Computed values

Q: What does DFT (LDA) give for rhombohedral ordered Mg0.25Cd0.25Zn0.5S (R3m, rhombohedral) ((0001) in-plane biaxial strain of -1.5%)?
A: The electron effective mass m* is 0.17 m_e.

Task: estimate the DFT (PBEsol) result for monoclinic CaP4 (P21/c, monoclinic) (remark: doubtful: the gap is so narrow that the bands may be inverted).
Answer: electron effective mass m* 0.73 m_e